First-principles data

HfGe2 on Ga2AsSb(001)
functional: r2SCAN with HSE06 band edges
remark: this method failed a lab check: a barrier's change between two contacts on one III–V crystal; this method failed a lab check: a barrier's change between two nitrides or other such compounds on Si or Ge
n-type barrier height: 0.24 eV
p-type barrier height: 0.17 eV

calcium telluride (100) covered by NbAu₂(101̄0)
functional: r2SCAN+rVV10 with HSE06 band edges
remark: this method failed a lab check: a barrier's change between two metals on one substrate
n-type barrier height: 0.30 eV
p-type barrier height: 1.72 eV

silicon(001)/titanium nitride interface
functional: r2SCAN with HSE06 band edges
remark: this method failed its lab check
n-type barrier height: 0.63 eV
p-type barrier height: 0.49 eV
experiment: TiN on Si: Schottky barrier for electrons = 0.49 eV ((100) face, n-type, I-V), Schottky barrier for holes = 0.69 eV (p-type, as-deposited reactively sputtered TiN film)

3C-SiC(110)/Cu₃Se₂ interface
functional: r2SCAN with HSE06 band edges
remark: this method failed its lab check
n-type barrier height: -0.14 eV
p-type barrier height: 2.36 eV

silicon(111)/Ti₃Rh₅ interface
functional: r2SCAN with HSE06 band edges
remark: this method failed its lab check
n-type barrier height: 0.63 eV
p-type barrier height: 0.49 eV

lanthanum yttrium oxide (001) covered by nickel monoaluminide (110)
functional: r2SCAN+rVV10 with HSE06 band edges
remark: this method failed a lab check: a barrier's change between two metals on one substrate
n-type barrier height: 2.82 eV
p-type barrier height: 3.54 eV

amorphous Ho0.7Ta0.3O1.8 on 4H-SiC
functional: r2SCAN with hybrid band edges
remark: a learned potential made the glass; this method failed a lab check: barrier for electrons; 4f levels left out
ΔE_c (Ho₀.₇Ta₀.₃O₁.₈ minus 4H-SiC): 0.417 eV

substitutional Bi on the Si site at the C54-TiSi₂(010)/Si(001) interface, 1.35×10¹⁴/cm²
functional: HSE06
remark: an idealized interface; the same calculation in r2SCAN failed its lab check
Schottky barrier height for electrons: 0.28 eV
Schottky barrier height for holes: 0.87 eV

tungsten diselenide (0001) covered by Y₅Ge₃(0001)
functional: r2SCAN+rVV10 with HSE06 band edges
remark: this method failed a lab check: a barrier's change between two metals on one substrate
n-type barrier height: 0.40 eV
p-type barrier height: 1.02 eV

gallium arsenide (001)/calcium interface
functional: r2SCAN with HSE06 band edges
remark: this method failed a lab check: a barrier's change between two contacts on one III–V crystal; this method failed a lab check: a barrier's change between two nitrides or other such compounds on Si or Ge
n-type barrier height: -0.07 eV
p-type barrier height: 1.30 eV
experiment: Ca on GaAs: Schottky barrier for electrons = 0.57 eV ((110) face, 300 K, n-type, chemically etched surface, I-V)

6H-SiC(0001̄)/Mg₂La interface
functional: r2SCAN with HSE06 band edges
remark: this method failed its lab check
n-type barrier height: 2.46 eV
p-type barrier height: 0.45 eV

magnesium germanide (111) covered by palladium(110)
functional: r2SCAN+rVV10 with HSE06 band edges
remark: this method failed a lab check: a barrier's change between two metals on one substrate
n-type barrier height: 0.24 eV
p-type barrier height: 0.18 eV

film of nickel(111) on barium tungstate (101) (scheelite type)
functional: r2SCAN+rVV10 with HSE06 band edges
n-type barrier height: 2.17 eV

P-6m2 WC(10-10) on I-42m Cu2ZnSiTe4(001)
functional: r2SCAN+rVV10 with HSE06 band edges
remark: this method failed a lab check: a barrier's change between two metals on one substrate
n-type barrier height: 0.79 eV
p-type barrier height: 0.09 eV

indium arsenide (110) covered by PdCoO₂(011̄2)
functional: r2SCAN+rVV10 with HSE06 band edges
remark: this method failed a lab check: a barrier's change between two metals on one substrate
n-type barrier height: 0.04 eV
p-type barrier height: 0.25 eV

R-3m Y2C(0001) on Pnma MoO3(100)
functional: r2SCAN+rVV10 with HSE06 band edges
remark: this method failed a lab check: a barrier's change between two metals on one substrate
n-type barrier height: 0.19 eV
p-type barrier height: 3.01 eV

germanium(110)/ScGa interface
functional: r2SCAN with HSE06 band edges
remark: this method failed its lab check
n-type barrier height: 0.37 eV
p-type barrier height: 0.29 eV

film of nickel(111) on titanium dioxide (101) (anatase structure)
functional: r2SCAN+rVV10 with HSE06 band edges
n-type barrier height: 0.20 eV
experiment: Ni on TiO2 (rutile): Schottky barrier for electrons = 1.1 eV (film, 298 K, effective barrier, thermally grown oxide on Ti, current-voltage)

titanium cobalt antimonide (110) covered by copper(110)
functional: r2SCAN+rVV10 with HSE06 band edges
remark: this method failed a lab check: a barrier's change between two metals on one substrate
n-type barrier height: 0.66 eV
p-type barrier height: 0.74 eV

film of silver(001) on zirconia(110) (polar orthorhombic hafnia structure)
functional: r2SCAN+rVV10 with HSE06 band edges
n-type barrier height: 2.20 eV

α-Ga₂O₃(0001)/ZrOs interface
functional: r2SCAN with HSE06 band edges
remark: this method failed its lab check
n-type barrier height: 0.03 eV
p-type barrier height: 4.60 eV

Na on Ge(111)
functional: r2SCAN with HSE06 band edges
n-type barrier height: 0.68 eV
p-type barrier height: -0.03 eV

Gd3Si5 on Si(001), with segregated N
functional: r2SCAN with HSE06 band edges
remark: this method failed its lab check; 4f levels left out
n-type barrier height: 0.40 eV
p-type barrier height: 0.72 eV

cadmium telluride (001)/nickel monosilicide interface
functional: r2SCAN with HSE06 band edges
remark: this method failed a lab check: a barrier's change between two contacts on one III–V crystal; this method failed a lab check: a barrier's change between two nitrides or other such compounds on Si or Ge
n-type barrier height: 0.51 eV
p-type barrier height: 0.73 eV